[DFT-PBEsol] Ag3Al (Fm-3m, No. 225): heat of formation = -0.07 eV/atom
[MACE-MPA-0 (machine-learned potential)] RbCaInP2 (P-4m2, No. 115): heat of formation = -0.54 eV/atom
[DFT-PBE] ordered FeGe0.25Si0.75 (R3, No. 146): heat of formation = -0.38 eV/atom
[DFT-PBEsol] LaScAl2O6 (Fm-3m, No. 225): heat of formation = -3.20 eV/atom
[DFT-PBE] PdCoPt3Ni3 (Pmm2, No. 25): heat of formation = -0.06 eV/atom
[DFT-PBEsol] LaNi2Ge2 (I4/mmm, No. 139): heat of formation = -0.72 eV/atom
[PET-MAD-S 1.6+D3(BJ) (machine-learned potential)] Hg3S2Se (R3, No. 146): heat of formation = -0.26 eV/atom
[AM05] PtCoNi2Si8 (Cm, No. 8) (remark: doubtful: it includes the strain energy of another functional's geometry): heat of formation = -0.52 eV/atom
[PET-OMAD-S+D3(BJ) (machine-learned potential)] MoSSe (P3m1, No. 156): heat of formation = -0.89 eV/atom
[PET-OMat-S (machine-learned potential)] Hf2VMoN4 (P4mm, No. 99) (remark: not the ground state): heat of formation = -1.20 eV/atom
[rev-vdW-DF2] Ti2NbN3 (Pmmn, No. 59): heat of formation = -1.75 eV/atom
[DFT (LDA)] GeSb2Se4 (R-3m, No. 166) (remark: doubtful: it includes the strain energy of another functional's geometry): heat of formation = -0.05 eV/atom